DFT results

When NaPt4Sb2 (R-3m) is calculated with DFT (r2SCAN), the formation energy is -0.33 eV per atom.
When digallium pentatelluride (I4/m, no. 87) is calculated with RPBE, the elastic constant C33 is 49.26 GPa, the elastic constant C44 is 15.40 GPa, the Poisson's ratio (Hill average) is 0.140, the longitudinal speed of sound in a polycrystal is 2.626 km/s, the transverse speed of sound in a polycrystal is 1.699 km/s and the elastic Debye temperature is 165.2 K.